{"compound": "Ta2AsP", "space_group": "Imm2", "method": "PBEsol", "remark": "doubtful: it includes the strain energy of another functional's geometry", "energy relative to the P-6m2 order with 25% unlike pairs [meV/atom]": 24.04}